Computed values

a LaPdSn(001) slab (space group Pnma, No. 62) (11.9-Å-thick slab) was studied in optB88-vdW, where its theoretical band gap equals 0.00 eV.
hexagonal terbium(III) oxide was studied in r²SCAN, where its theoretical band gap equals 0.95 eV. Experimentally, Tb2O3 (Ia-3) has a band gap of 3.8 eV.
Within HSE06, a (101) slab of chromium monosilicide (CrSi) (space group P4/nmm, No. 129) (10.3-Å-thick slab) is found to have a theoretical band gap of 0.00 eV. Experimentally, bulk CrSi (P213) has a band gap of 0 eV (metallic, no gap).
a F2OPb2(100) slab (space group P42/nmc, No. 137) (12.3-Å-thick slab) was studied in r²SCAN, where its theoretical band gap equals 3.68 eV.
a K2PdS2(100) slab (space group Immm, No. 71) (9.0-Å-thick slab) was studied in PBEsol+DMFT, where its theoretical band gap equals 0.00 eV.
a LaNPRh(100) slab (space group P4/nmm, No. 129) (7.8-Å-thick slab) was studied in HSE06, where its theoretical band gap equals 0.00 eV.
Within HSEsol, a Cu2Zn3(100) slab (space group Fdd2, No. 43) (6.5-Å-thick slab) is found to have a theoretical band gap of 0.00 eV.
orthorhombic platinum silicide was studied in HSE06, where its theoretical band gap equals 0.00 eV. As measured, it has a band gap of 0 eV (B31, a metal, no gap).
The (001) surface of NaP (space group P212121) (15.1 Å film) was studied in HSE06, where its theoretical band gap equals 1.63 eV.
As3B2In (space group Imm2, No. 44) was studied in HSE06, where its theoretical band gap equals 0.72 eV.
The (11-20) surface of ZrNiSi (space group P63mc) (8.0 Å film) was studied in HSE06, where its theoretical band gap equals 0.00 eV.
Within HSE12s, HfNb2Sn (space group P21/m, No. 11) is found to have a theoretical band gap of 0.00 eV.
A (110) film of MnCoPtGa (about 8 Å thick) was studied in PBEsol+DMFT, where its theoretical band gap equals 0.00 eV.
a MnP-type palladium monogermanide(110) slab (7.6-Å-thick slab) was studied in HSE06, where its theoretical band gap equals 0.00 eV.
A (010) film of Cs2HOCl (about 9 Å thick (on the ordered crystal's own axes), with K for the outermost Cs) was studied in HISS, where its theoretical band gap equals 5.42 eV.
Within HSE06, a (10-10) film of Ta2W9Mo (about 8 Å thick ({211} on the underlying cubic axes)) is found to have a theoretical band gap of 0.00 eV.